Computed values

Task: estimate the HSE06 result for Ti_Hf in Hf1 O4 Zr1 (space group Pc) (polar orthorhombic phase, Hf and Zr in alternate (001) planes, charge -1, spin 1/2, about C1 symmetry, nucleus: O with 2 Zr at 2.12 to 2.24 Å, 1 Ti at 2.14 Å and 1 Hf at 2.21 Å, 2.14 Å from the atom with the most spin).
Answer: isotropic ¹⁷O hyperfine coupling a 2.31 MHz, axial ¹⁷O hyperfine coupling b (A∥ = a + 2b) -1.84 MHz, quadrupole coupling eQVzz/h of ¹⁷O -0.78 MHz, field-gradient asymmetry η 0.38, net spin on the atom (in its Voronoi cell) 0.015 electrons and net p spin on the atom (in its PAW sphere) 0.001 electrons

Q: What does HSE06 give for P on Si's site next to interstitial H in alpha-quartz SiO2 (space group P3221) (charge +1, spin 1/2, about C1 symmetry, nucleus: O with 2 Si at 1.61 to 1.63 Å, 2.85 Å from the atom with the most spin) (remark: this charge is never the stable one)?
A: The isotropic ¹⁷O hyperfine coupling a is -5.20 MHz, the axial ¹⁷O hyperfine coupling b (A∥ = a + 2b) is -2.05 MHz, the quadrupole coupling eQVzz/h of ¹⁷O is -5.17 MHz, the field-gradient asymmetry η is 0.28, the net spin on the atom (in its Voronoi cell) is 0.017 electrons and the net s spin on the atom (in its PAW sphere) is 0.001 electrons.

Q: What does DD-PBE0 on HSE06 geometries give for Cu_Hf in monoclinic HfO2 (charge -1, spin 1, about C1 symmetry, nucleus: O with 3 Hf at 2.13 to 2.22 Å and 1 Cu at 2.15 Å, 2.15 Å from the atom with the most spin) (remark: the ground state is unsure)?
A: The isotropic ¹⁷O hyperfine coupling a is -17.3 MHz, the axial ¹⁷O hyperfine coupling b (A∥ = a + 2b) is -8.95 MHz, the quadrupole coupling eQVzz/h of ¹⁷O is -2.00 MHz and the net spin on the atom (in its Voronoi cell) is 0.105 electrons.

Task: estimate the PBEsol on HSE06 geometries result for Co_Zn in wurtzite ZnO (space group P63mc) (charge +1, spin 2, about Cs symmetry, nucleus: O with 4 Zn at 1.95 to 1.98 Å, 4.96 Å from the atom with the most spin, mean of 3 alike) (remark: not a gapped ground state in this method).
Answer: isotropic ¹⁷O hyperfine coupling a -0.49 MHz, axial ¹⁷O hyperfine coupling b (A∥ = a + 2b) -0.35 MHz, quadrupole coupling eQVzz/h of ¹⁷O -0.39 MHz and net spin on the atom (in its Voronoi cell) 0.007 electrons

Q: What does r2SCAN on HSE06 geometries give for O on N's site next to a vacancy of Ga in wurtzite GaN (space group P63mc) (charge 0, spin 1, about Cs symmetry, nucleus: O with 3 Ga at 1.90 to 1.91 Å, part of the defect, 3.61 Å from the atom with the most spin) (remark: the ground state is unsure; in a test radical the isotropic part was over 25% off the all-electron value)?
A: The isotropic ¹⁷O hyperfine coupling a is 0.77 MHz and the axial ¹⁷O hyperfine coupling b (A∥ = a + 2b) is -0.26 MHz.

Q: What does DD-PBE0 on HSE06 geometries give for the W_In–V_Ga center in Ga1 In1 O4 Zn1 (space group P2/m) (Ga and Zn ordered in rows, charge +1, spin 1/2, on the In site with 6 O at a mean 2.19 Å, about C1 symmetry, nucleus: O with 2 Ga at 1.88 to 1.91 Å and 1 Zn at 2.00 Å, 2.59 Å from the atom with the most spin) (remark: not fully relaxed)?
A: The isotropic ¹⁷O hyperfine coupling a is -7.11 MHz, the axial ¹⁷O hyperfine coupling b (A∥ = a + 2b) is -6.80 MHz, the quadrupole coupling eQVzz/h of ¹⁷O is 4.98 MHz and the net spin on the atom (in its Voronoi cell) is 0.035 electrons.

Q: What does HSE06 give for S_O in cubic In2O3 (charge +1, spin 1/2, about C1 symmetry, nucleus: O with 4 In at 2.23 to 2.34 Å and 1 S at 2.38 Å, 2.38 Å from the atom with the most spin) (remark: this charge is never the stable one)?
A: The isotropic ¹⁷O hyperfine coupling a is -94.9 MHz, the axial ¹⁷O hyperfine coupling b (A∥ = a + 2b) is -64.7 MHz, the quadrupole coupling eQVzz/h of ¹⁷O is -5.77 MHz, the field-gradient asymmetry η is 0.05, the net spin on the atom (in its Voronoi cell) is 0.400 electrons and the net s spin on the atom (in its PAW sphere) is 0.014 electrons.

Q: What does DD-PBE0 on HSE06 geometries give for Cu_Ga in β-Ga2O3 (space group C2/m) (charge +1, spin 3/2, on the Ga site with 6 O at a mean 2.00 Å, about Cs symmetry, nucleus: O with 3 Ga at 1.89 to 2.04 Å, 3.24 Å from the atom with the most spin)?
A: The isotropic ¹⁷O hyperfine coupling a is -21.6 MHz, the axial ¹⁷O hyperfine coupling b (A∥ = a + 2b) is -19.3 MHz, the quadrupole coupling eQVzz/h of ¹⁷O is -1.74 MHz and the net spin on the atom (in its Voronoi cell) is 0.344 electrons.

Task: estimate the PBEsol on HSE06 geometries result for Cu_Ge in tetragonal GeO2 (charge -1, spin 1, about D2h symmetry, nucleus: O with 2 Ge at 1.84 Å and 1 Cu at 1.96 Å, 1.96 Å from the atom with the most spin, mean of 2 alike).
Answer: isotropic ¹⁷O hyperfine coupling a -41.1 MHz, axial ¹⁷O hyperfine coupling b (A∥ = a + 2b) -10.4 MHz, quadrupole coupling eQVzz/h of ¹⁷O 8.36 MHz and net spin on the atom (in its Voronoi cell) 0.122 electrons

Task: estimate the r2SCAN on HSE06 geometries result for Cu_i in corundum (Al2O3) (charge 0, spin 1/2, about C1 symmetry, nucleus: O with 3 Al at 1.80 to 1.89 Å and 1 Cu at 2.03 Å, 2.45 Å from the atom with the most spin) (remark: this charge is never the stable one; in a test radical the isotropic part was over 25% off the all-electron value).
Answer: isotropic ¹⁷O hyperfine coupling a -197 MHz and axial ¹⁷O hyperfine coupling b (A∥ = a + 2b) -18.4 MHz

Q: What does HSE06 give for As_Zr in monoclinic ZrO2 (space group P21/c) (charge 0, spin 1/2, about C1 symmetry, nucleus: O with 1 As at 1.81 Å and 2 Zr at 2.16 to 2.21 Å, 1.81 Å from the atom with the most spin) (remark: this charge is never the stable one)?
A: The isotropic ¹⁷O hyperfine coupling a is -44.9 MHz, the axial ¹⁷O hyperfine coupling b (A∥ = a + 2b) is -22.3 MHz, the quadrupole coupling eQVzz/h of ¹⁷O is -6.50 MHz, the field-gradient asymmetry η is 0.26, the net spin on the atom (in its Voronoi cell) is 0.127 electrons and the net s spin on the atom (in its PAW sphere) is 0.006 electrons.

Task: estimate the HSE06 result for the N_O–H_i center in hafnon (HfSiO4) (charge -1, spin 1/2, about C1 symmetry, nucleus: O with 1 Si at 1.61 Å and 2 Hf at 2.21 Å, 2.21 Å from the atom with the most spin) (remark: this charge is never the stable one).
Answer: isotropic ¹⁷O hyperfine coupling a 6.48 MHz, axial ¹⁷O hyperfine coupling b (A∥ = a + 2b) -1.61 MHz, quadrupole coupling eQVzz/h of ¹⁷O -2.58 MHz, field-gradient asymmetry η 0.83, net spin on the atom (in its Voronoi cell) 0.043 electrons and net s spin on the atom (in its PAW sphere) -0.001 electrons

Q: What does r2SCAN on HSE06 geometries give for a vacancy of O in hexagonal La2O3 (space group P-3m1) (charge +1, spin 1/2, on the O site with 6 La at a mean 2.73 Å, about D3d symmetry, nucleus: O with 4 La at 2.37 to 2.40 Å, 2.4 Å from the atom with the most spin, mean of 6 alike) (remark: in a test radical the isotropic part was over 25% off the all-electron value)?
A: The isotropic ¹⁷O hyperfine coupling a is -1.24 MHz and the axial ¹⁷O hyperfine coupling b (A∥ = a + 2b) is -0.30 MHz.

Q: What does DD-PBE0 on HSE06 geometries give for the O_C–V_C center in diamond (C) (charge -1, spin 3/2, about Cs symmetry, nucleus: O with 2 C at 1.42 Å, part of the defect, 2.05 Å from the atom with the most spin) (remark: the ground state is unsure)?
A: The isotropic ¹⁷O hyperfine coupling a is -53.1 MHz, the axial ¹⁷O hyperfine coupling b (A∥ = a + 2b) is -6.69 MHz, the quadrupole coupling eQVzz/h of ¹⁷O is -11.9 MHz and the net spin on the atom (in its Voronoi cell) is 0.136 electrons.